| formula | system | functional | remark | stable charge state at the VBM of amorphous InGaZnO₄ [e] |
|---|---|---|---|---|
| C on O's site near the interface of amorphous SiO2 on amorphous InGaZnO4 (model 2) | 1.7 Å into the amorphous SiO2 from interface 1 | DFT (r2SCAN) | one site in one model; shallow levels aren't counted; includes a wider rearrangement of the stack; a more oxidized form may be more stable | 4 |